DFT results

crystal  space group  case  theory  remark  formation energy [eV/atom]  experiment
Fe2Co2PdPtMn2  R3m  -  r2SCAN+rVV10  doubtful: it includes the strain energy of another functional's geometry  -0.1  -
GaSc3B2N6  Cm  -  PET-OMAD-S (machine-learned potential)  -  -1.1  -
Li2ReCl6  R-3  sheet, 1 layer  MACE-MPA-0+D3(BJ) (machine-learned potential)  -  -1.3  -
orthorhombic WTe2  -  -  DFT (PBE)  doubtful: it includes the strain energy of another functional's geometry  -0.1  formation enthalpy = -38 kJ/mol (single crystal, 298.15 K, fluorine combustion calorimetry)
IrCoGeSi  P21  -  r2SCAN meta-GGA  -  -0.3  -
Hf6ZrMoN4  Imm2  -  DFT (PBE)  -  -1.1  -
ordered Sn0.25Ge0.75Se  Pm-3m  -  r2SCAN meta-GGA  -  -0.2  -
LiInAg6O4  R-3m  -  DFT (PBE)  -  -0.3  -
Tl6Al4Ga2S3Se9  Cm  -  MACE-MPA-0 (machine-learned potential)  doubtful: it includes the strain energy of another functional's geometry  -0.4  -
Pd4Se3O  I-42m  -  DFT-LDA  -  -0.2  -
Li6ZnGa2  C2/m  -  AM05  doubtful: it includes the strain energy of another functional's geometry  -0.1  -
HfTiMo2Si4  C2/m  -  DFT (PBEsol)  -  -0.5  -
MgSn2Br6  P-31m  -  LDA+SOC  doubtful: it includes the strain energy of another functional's geometry  -1.2  -
NbIrSi  Pnma  -  revPBE  doubtful: it includes the strain energy of another functional's geometry  -0.8  -
ZrGeSi2N4O2  P1  -  DFT (PBE)  doubtful: it includes the strain energy of another functional's geometry  -1.3  -
HfSi2N4  Cc  -  PET-MAD-S 1.6 (machine-learned potential)  -  -1.3  -
LaSbTe  P4/nmm  -  DFT (PBE)  doubtful: it includes the strain energy of another functional's geometry  -1.2  -
CoPdSi2  P2_1/m  -  AM05  doubtful: it includes the strain energy of another functional's geometry  -0.6  -
Janus PtSSe  -  -  DFT-LDA  doubtful: it includes the strain energy of another functional's geometry  -0.5  -
Ga4Al2SbP2N3  Pm  -  r2SCAN meta-GGA  doubtful: it includes the strain energy of another functional's geometry  -0.4  -
TlCl  Fm-3m  -  PET-OMAD-S (machine-learned potential)  -  -1.0  TlCl (Pm-3m): formation enthalpy = -204.9 kJ/mol (298 K)
InGaAl2Sb4  Pm  -  r2SCAN meta-GGA  doubtful: it includes the strain energy of another functional's geometry  -0.2  -
VBr3  -  two-dimensional structure  DFT (PBE)  -  -1.0  -
Fe3Co10Ni  P3m1  -  r2SCAN meta-GGA  doubtful: it includes the strain energy of another functional's geometry  0.0  -